Crystal  Space group  System  Functional  Remark  Result  lab value
monoclinic CsCrSb2S7  C2  uud spin arrangement  r²SCAN  -  largest spin moment on one atom 2.763 μB; energy relative to the parallel start 0.194 meV per Cr atom  -
orthorhombic Ag2FeSnS4 (silver iron tin sulfide)  Fmm2  (001) in-plane biaxial strain of +1%  GGA-PBEsol  -  largest spin moment on one atom 3.056 μB; energy relative to the unstrained cell 0.767 meV/atom; mean in-plane stress, positive in tension 0.576 GPa  -
MgMnTeO6  P312  at 4 GPa  DD-r2SCANH  not the ground state  largest spin moment on one atom 2.892 μB  -
triclinic MnSeSN3Cl2  P-1  -  vdW-DF  -  largest spin moment on one atom 2.198 μB  -
CoNb2O6  C2/m  -  r²SCAN  -  largest spin moment on one atom 2.604 μB  -
hexagonal W2Fe3Si (tungsten iron silicide)  P63/mmc  uud spin arrangement  r²SCAN  -  largest spin moment on one atom 2.397 μB  -
rhombohedral K2MnGeF6  R-3  uud spin arrangement  DFT-LDA  -  largest spin moment on one atom 4.082 μB; energy relative to the parallel start -5.014 meV per Mn atom  -
RhSeSO8  Cm  at 8 GPa  DFT-LDA  -  largest spin moment on one atom 0.488 μB  -
V4CdO10  Amm2  -0.75% uniaxial strain along [001]  HSE12  -  largest spin moment on one atom 0.785 μB  -
PbCr3SnO9  Cc  -  PBE+U  -  largest spin moment on one atom 2.930 μB  -
orthorhombic PbCuPt2O6 (lead copper platinum oxide)  Cmmm  -  PBEsol+SOC  -  largest spin moment on one atom 0.253 μB; largest orbital moment on one atom, in size 0.030 μB  -
L10 PtMn  -  under biaxial strain of +3% in the (100) plane, other dimensions fixed  AM05  -  largest spin moment on one atom 3.570 μB  unstrained PtMn (tetragonal, P4/mmm): ordered moment = 4.3 μB (for Mn, 290 K)